Computed values

With r²SCAN+rVV10, we obtain for the etch step (*O)2SiF2 + H(g) → (*O)SiHF2 + *O• (H• breaking the Si-O back bond, from the Si side; once the site has reacted with 1 HF) on a-SiO₂ with 4.1 surface OH sites per nm² (at a site with one Si that starts bonded to F at 1.57, F at 1.58, O at 1.60 and O at 1.61 Å, whose 1.61 Å bond breaks, 1.45 nm² cell) (remark: one patch of a glass that a learned potential made; one site of one small amorphous model; the surface is metastable, as it has a lower form) an energy of the highest occupied state of the initial slab, referenced to vacuum of -8.03 eV and a slab conduction band minimum (CBM) including surface states, relative to vacuum, before reaction of -1.70 eV. Calculations on the bismuth impurity atom on the (100) facet of cubic Cu in #225 (unreconstructed, with the step along [011], on the vicinal (9 -1 1) surface with terraces 11.4 Å wide, one Bi per 7.6 Å of step, with Bi attached to the step as an adatom) with DFT (PBEsol) (remark: converged only to about 0.04 eV) yield a work function change relative to the clean surface of -0.14 eV. Calculations on a single W adatom on Al(111) under 1.5% of biaxial compression with transition-state theory on PBEsol (remark: not checked against measurements; the adatom is metastable, as it's lower once it enters or rearranges the surface; the prefactor is assumed, and may be tenfold off; only a scale, as the barrier is under 3 kT) yield a per-path rate constant for hopping in the lowest-barrier direction at 250 °C of 6e+11 s⁻¹ and a per-path rate constant for hopping in the lowest-barrier direction at 400 °C of 1.5e+12 s⁻¹. Calculations on R3m γ-InSe with 3.12% Sn_In (Sn concentration 5.3×10²⁰ cm⁻³) (bulk layered crystal, periodic array of neutral dopants, site beside 3 Se and 1 In (in its layer's upper half, along z), at the undoped r2SCAN+rVV10 lattice, site symmetry m, no spin-orbit coupling) with TASK on r²SCAN+rVV10 geometries (remark: not checked against measurements; another form is close in energy, and other methods may prefer it) yield a calculated center of gravity of the majority-spin in-gap impurity band relative to the valence-band maximum of 0.92 eV, a calculated energy of the in-gap impurity band bottom in the majority-spin channel with respect to the valence band edge of 0.81 eV, a calculated majority-spin in-gap impurity band maximum above the valence band edge of 0.95 eV, an electron occupancy of the in-gap impurity band in the majority-spin channel of 100 %, a weight of the majority-spin in-gap impurity states on the Sn site of 21 % and a contribution from the neighbours of Sn to the impurity band in the band gap (majority spin) of 48 %. With ωB97X-D3(BJ), we obtain for the gas-phase protolysis ZnCl2 + (CH3)3CNH2 → Zn((CH3)3CNH)Cl + HCl a ΔS of reaction at 1 bar and 298 K of 5.2 J/(mol K) and a change in zero-point energy on reaction of -14.7 kJ/mol. Calculations on gaseous Mg(OH)(OiPr) (name: hydroxo(isopropoxo)magnesium) with binary-encounter-Bethe (BEB) theory on G0W0 levels//ωB97X-D3(BJ) (remark: not checked against measurements) yield an electron collisional ionisation rate coefficient in a Maxwellian plasma with kT_e = 2 eV of 3.7e-16 m³/s, an electron collisional ionisation rate coefficient in a Maxwellian plasma with kT_e = 3 eV of 3.1e-15 m³/s, an electron collisional ionisation rate coefficient in a Maxwellian plasma with kT_e = 5 eV of 2e-14 m³/s and an electron collisional ionisation rate coefficient in a Maxwellian plasma with kT_e = 10 eV of 1.1e-13 m³/s. With ωB97M-V/SMD//B3LYP-D4, we obtain for the first transition state in the aqueous cleavage of the P-O bond of PO(OH)2-OPO(OH)2 (a cluster model of phosphosilicate glass) by H3PO4 (3 further explicit waters, etchant at 1 mol/L, associative path; at this point: P-O forms and H transfer) a P–O(leaving group) Wiberg bond index of 0.76, a net atomic charge of the phosphorus centre from intrinsic atomic orbitals of 2.26 e, an IAO charge on the leaving O of -0.93 e and a Wiberg bond order of the P–O bond being formed of 0.34. With r²SCAN+rVV10, we obtain for AlMe2(OiPr) adsorbed on hydroxylated β-Ga2O3(010), with 5.8 terminal OH and 5.8 bridging OH per nm² (coverage 0.73 per nm², intact) (remark: a bond of the surface opens) a length of the shortest adsorbate-to-surface O-Ga bond of 1.99 Å, a length of the shortest adsorbate-to-surface Al-O bond of 1.86 Å, a largest Al-O bond length change upon adsorption of 0.214 Å, a largest C-O bond length change upon adsorption of 0.067 Å and a largest Al-C bond length change upon adsorption of 0.031 Å. Calculations on an O atom (bonded to 3 Ga; 2.65 Å from the defect) at an O vacancy (charge 0; the missing O was bonded to 2 Ga and 1 Zn; nearest metals Zn at 1.6 Å, Ga at 1.7 Å, Ga at 2.4 Å, Ga at 3.1 Å and Ga at 3.2 Å) in Ga-Zn-O in the amorphous phase (Ga:Zn at. ratio 2:1) with LAK on r²SCAN geometries (remark: such values missed their lab check; a learned potential made the glass) yield an oxygen-17 quadrupolar coupling C_Q of 6.36 MHz. With HISS, we obtain for interstitially incorporated O close to where the SiO₂ film meets the 4H-SiC(112̄0) substrate (1.4 Å into the 4H-SiC from interface 1, bonded to 2 Si at charge +2, bonded to 3 Si at charge -2) (remark: one site in one model; includes a wider rearrangement of the stack; the defect moves or rebonds away from this site; the same calculation in HSE06 missed its lab check) a defect effective U parameter centered on charge state -1 of -0.36 eV. With DD-r²SCAN, we obtain for P substituting for Si paired with a missing Ge atom (P(Si)–v(Ge)) in zinc-blende Si₀.₅Ge₀.₅ (an ordered alloy, net spin 1 μB at charge 0 and 0 μB at charge -1) (remark: the same atoms are lower as another defect; a lower electronic state was found; such barriers missed their lab check, and real ones can be far lower) an Eb (Marcus), hole capture, q = -1 of 0.01 eV. Calculations on the reaction Ga(C2H5)3(g) + NH2* → NH(Ga(C2H5)2)* + C2H6(g) (exchange with a surface group; the two bonds swap partners) at a surface In atom on H-precovered InN(0001), reaction site excepted (H on three top atoms in four, a neighbouring In bears H, 1.30 nm² cell) with RPBE//r²SCAN+rVV10 (remark: not checked against measurements; a higher saddle may lie on the way; a lower path may exist; the saddle covers only a later part of the step; the saddle covers only part of the step; the surface rearranged as it relaxed) yield an Ea,rev (from adsorbed products) of 0.89 eV. With LAK with a full core hole on r²SCAN geometries, we obtain for an O atom (neighbours Zn at 1.91 Å (which has 4 O), Zn at 1.94 Å (4 O), Zn at 1.95 Å (4 O), Zn at 2.11 Å (4 O)) in In-Zn-O in the amorphous phase (In:Zn at. ratio 1:5) (defect-free, quenched sample 4, 1 eV broadening, energy scale calibrated to ZnO's measured peak) (remark: not checked against measurements; a learned potential made the glass) an O K-edge XANES peak cross-section (only peak) of 1.10 Mb. With PBE0-D3(BJ)/SMD//B3LYP-D4 with 12 explicit outer waters, we obtain for the aqueous equilibrium [Ce(C2O4)2(H2O)4]⁻ + H2O ⇌ [Ce(C2O4)2(OH)(H2O)4]²⁻ + H⁺ (ligand, in any protonation state: oxalate) (remark: the same calculation in ωB97M-V/SMD missed its lab check; the method's mean absolute error on like measurements is 2.2 log units) a dissociation constant (pKa, 25 °C) of 11.8. With r²SCAN+rVV10, we obtain for a perovskite SrTiO₃/SrZrO₃ (001) superlattice (1 and 3 cation planes in turn, stress-free, space group Pc, pseudocubic axes a ≤ b) (remark: not checked against measurements; omits the quantum motion that keeps real SrTiO3 non-polar) a mean polar off-centring of titanium along the a axis of 0.153 Å, an average polar displacement of Ti along b of 0.153 Å and an average c-axis polar displacement of titanium atoms of 0.003 Å. With ωB97M-V/C-PCM//B3LYP-D4, we obtain for the aqueous oxidation of the Si-H bond of Si(SiH3)2F-H (a cluster model of silicon) by ClO⁻ (3 further explicit waters, etchant at 1 mol/L, multistep oxidation) (remark: this method missed its lab check) a ΔG of the reactant complex vs. separated reactants (25 °C) of 21.1 kJ/mol, a G_rel of the intermediate (adduct, 25 °C, separated reactants as reference) of -6.4 kJ/mol, a ΔG of TS2 relative to the separated reactants (H–O formation, Si–H and O–Cl cleavage, 25 °C) of 51.0 kJ/mol and a G(product complex) − G(separated reactants) at 25 °C of -405.7 kJ/mol. With HSE06 on r²SCAN geometries, we obtain for an O atom (bonded to 4 In; 3.21 Å from the defect) at interstitial H (charge -1; as a hydroxyl; nearest metals In at 2.4 Å, In at 2.5 Å, In at 2.5 Å, In at 2.9 Å and Ga at 3.2 Å) in amorphous In-Ga oxide (In:Ga = 2:1) (remark: such values missed their lab check; a learned potential made the glass; it may ionize in a larger cell; metals trap two of the electrons, and in HSE06 such forms are almost never as stable as charge +1; includes a lasting rearrangement of the glass; the sign means little, as η is near 1) an oxygen-17 quadrupolar coupling C_Q of -2.29 MHz. Calculations on a surface Hf atom (bonded to 6 O, and to N of the adsorbate; 1.3 Å below the adsorbate-free surface's top heavy atom; one of 2 alike) beside reacted benzotriazole (split into C6H4N3 (on Hf) and H (on O)) on bare monoclinic HfO2(-111) (coverage 0.76 per nm²) with HSE06 ΔSCF on r²SCAN+rVV10 geometries (remark: its lab check passed, but had no case like this; its calibration, in a metal, may not carry over; other products may be lower; less sure for a transition metal in a compound) yield a Hf 4f7/2 binding energy (referenced to the vacuum level of the adsorbate-free surface, calibrated to one measured line) of 21.48 eV. With r²SCAN+rVV10, we obtain for perovskite NaTaO3 ((110) film at +2% biaxial strain, space group Pna21, pseudocubic axes a ≤ b) (remark: not checked against measurements) a unit-cell dimension a of 3.878 Å, a unit cell parameter b of 3.878 Å, a c lattice parameter of 3.945 Å, a V per formula unit of 59.27 Å³, a mean octahedron–anion–octahedron bond angle of 157.4 degrees and a maximum deviation of the cell angles from 90° of 2.0 degrees. With HSE06 hybrid DFT, we obtain for interstitial O (Oᵢ) in MgO (net spin 0 μB at charge 0 and 1 μB at charge -1) (remark: one charge is never the lowest (negative U)) a trap level Et − Ev (0/−1) of 5.20 eV and a trap depth Ec − Et (0/−1) of 1.34 eV. Calculations on an O atom (bonded to 3 In and 1 Zn; 3.48 Å from the defect) at an O vacancy with one H 2.1 Å away (charge -1; as H on metal; the missing O was bonded to 2 In and 1 Ga; the metals nearest to the vacant site are Ga at 1.5 Å, In at 1.7 Å, In at 2.3 Å, Ga at 3.8 Å and In at 3.9 Å) in amorphous indium gallium zinc oxide with an atomic ratio of In:Ga:Zn = 2:1:1 with r2SCAN meta-GGA (remark: such values missed their lab check; a learned potential made the glass; metals trap two of the electrons, and in HSE06 such forms are almost never as stable as charge +1) yield an oxygen-17 quadrupolar coupling C_Q of -2.05 MHz and a ηQ of 0.74. Calculations on Ti substituting for Zr paired with interstitial O (Ti(Zr)–Oᵢ) in monoclinic ZrO₂ (charge +1, C1 symmetry, local vibrational mode: the only one, mainly a stretch of O-O) with r2SCAN meta-GGA (remark: its lab check passed, but had no case like this) yield an isotopic shift in harmonic frequency when the defect's ¹⁶O is replaced by ¹⁸O of -25.8 cm⁻¹ and a harmonic mode shift Δν upon ¹⁸O labeling of one ¹⁶O site 1.38 Å away from the defect O of -28.6 cm⁻¹. With RPBE//rev-vdW-DF2, we obtain for the reaction MoOCl4* → MoCl4* + O* on Si-terminated Mo3Si(110) precovered with 7.4 Cl per nm² (1.35 nm² cell) (remark: the layer rearranges into a higher form than its reference, and a lower one may exist; any barrier to entering the layer is left out) an ETS − E(gas-phase reactant) of 3.24 eV. Calculations on cleavage fracture on a (100) plane decorated with Cl_N substitutional defects in cubic TiN in #225 (2.79 Cl per nm² or 1 per 4 primitive cells of the plane, neutral cell, cut between atomic planes 2.12 Å apart, with Ti and N outermost on both sides) with r2SCAN meta-GGA yield a normal traction Tn at rigid opening δ = 0.25 Å of 24.2 GPa, a normal traction Tn at rigid opening δ = 0.37 Å of 26.1 GPa, a normal traction Tn at rigid opening δ = 0.45 Å of 25.7 GPa, a normal traction Tn at rigid opening δ = 0.65 Å of 21.6 GPa, a normal traction Tn at rigid opening δ = 0.9 Å of 15.1 GPa and a normal traction Tn at rigid opening δ = 1.4 Å of 6.63 GPa. With DFT (PBEsol), we obtain for Zn on W's site at the 1/2⟨111⟩ 71° mixed dislocation in W in Im-3m (Burgers vector 1/2⟨111⟩, line along ⟨111⟩, glide plane (110), one defect per 8.2 Å of line) a dNN(Zn) at the dislocation core of 2.48 Å, a Loewdin partial charge of the zinc atom at the dislocation core of 1.11 e, a lowest-energy site to core center distance of 1.3 Å and an excess Voronoi volume of its most stable site in the clean dislocation core of -3.1 %. Calculations on randomly placed Zr atoms on Si sites in ZrSi2 in Cmcm (11.8 per 100 lattice sites, or 18% of the Si sites, atoms at rest, averaged over directions) with PBEsol + Kubo-Greenwood (remark: the lattice partly rebuilt itself on relaxing; a cell changed shape, which a film might not allow) yield a residual electrical resistivity of 197 micro-ohm cm and a concentration-normalised residual resistivity of the defects of 17 μΩ cm per % of sites. Calculations on polar orthorhombic (Pca21) Hf0.5Zr0.5O2 with Na on 6.25% of the cation sites and compensating vacancies on 4.69% of the O sites (stress-free, one quasi-random Hf15Zr15Na2O61 cell) with r²SCAN+rVV10 (remark: not checked against measurements) yield an a-axis length of 5.220 Å, a b-axis lattice parameter of 5.052 Å and a c-axis lattice constant of 5.102 Å. Calculations on the H₃O⁺-assisted aqueous reaction of H₃PO₄ with the low-k SiOCH model cluster Si(CH₃)₂(OH)-OSi(OH)₃ that breaks the Si–O bond (3 further explicit waters, etchant at 1 mol/L, its parts already together, associative path) with ωB97M-V/SMD//B3LYP-D4 (remark: this method missed its lab check) yield an electronic energy of the pre-reaction complex with respect to the separated reactants of -67.8 kJ/mol, an electronic energy change from the separated reactants to the first transition state (forming the Si-O bond) of -21.2 kJ/mol, an electronic energy of the intermediate (IM, adduct) relative to the separated-reactant asymptote of -29.4 kJ/mol, an Eel(TS2, Si–O breaking and 2 H transfers) − Eel(separated reactants) of 28.2 kJ/mol and an Eel(product complex) − Eel(separated reactants) of -55.8 kJ/mol. Calculations on an O atom (neighbours Ga at 1.81 Å (which has 4 O), Ga at 1.92 Å (5 O), In at 2.12 Å (6 O)) in amorphous In-Ga-Zn oxide (In:Ga:Zn = 2:3:1) (defect-free, quenched sample 1, 1 eV broadening, energy scale calibrated to ZnO's measured peak) with r²SCAN with half a core hole (remark: such values missed their lab check; a learned potential made the glass) yield a leading-edge position of the O K-edge XAS at σ_abs = 0.25 Mb of 532.56 eV, an E_centroid (O K-edge XAS, 528–548 eV) of 539.17 eV, an energy position of peak 1 of 2 in the O K-edge X-ray absorption near-edge structure of 538.2 eV and a hν at the 2nd of 2 O K-edge absorption maxima of 544.0 eV. Calculations on a single additional Os atom in orthorhombic NiSi in #62 (having taken the site of one Ni, which it pushed off) with r2SCAN meta-GGA yield a Bader charge on Os of -1.64 e, an Os magnetic moment of 0 μB, a V_rel of 19.2 Å³, a nearest Os–Si separation of 2.32 Å and a nearest Os–Ni separation of 2.61 Å. With harmonic transition-state theory on RPBE//rev-vdW-DF2, we obtain for the reaction acac* → CH3CCHC(CH3)O* + O* on Co/Si-terminated CoSi2(110) (acac: acetylacetonate) a log10 of the rate constant of the forward reaction in s⁻¹ at 200 °C of 6.4, a log10 of the rate constant of the forward reaction in s⁻¹ at 300 °C of 7.5, a log10 of the rate constant of the forward reaction in s⁻¹ at 400 °C of 8.4 and a common logarithm of the rate constant of the back reaction in s⁻¹ per site, at 300 °C and unit coverages of -3.9. With r2SCAN meta-GGA, we obtain for an O atom (bonded to 1 In and 3 Zn; 3.69 Å from the defect) at an O vacancy (charge +2; the missing O was bonded to 2 In, 1 Ga and 1 Zn; nearest metals In at 2.3 Å, In at 2.5 Å, Ga at 2.5 Å, Zn at 2.5 Å and In at 3.3 Å) in amorphous indium gallium zinc oxide with an atomic ratio of In:Ga:Zn = 1:2:1 (remark: not checked against measurements; a learned potential made the glass; without the cell's charged background, about 0.2 eV higher per unit of positive charge; with the core hole its sign may differ) a ΔEB(O 1s, initial state) with respect to the pristine-film O average of 0.69 eV and an initial-state ΔBE(O 1s) vs. the same atom without the defect of 0.33 eV.